Calculated properties

- the reaction cyclo[CCCH2CH2CCHCH2CH]* + O* → cyclo[CCCH2CH2CCCH2CH]* + OH* on Ru(0001): RPBE//rev-vdW-DF2 ΔE‡ from the separately adsorbed reactants 1.40 eV
- O*-assisted conversion of Mo(acac)2* to Mo(CH3C(O)CC(CH3)O)(acac)* + OH* on Mo(110), acac: acetylacetonate: RPBE//rev-vdW-DF2 (remark: the barrier may be too low, as DFT didn't follow the whole path) ΔE‡ from the separately adsorbed reactants 1.73 eV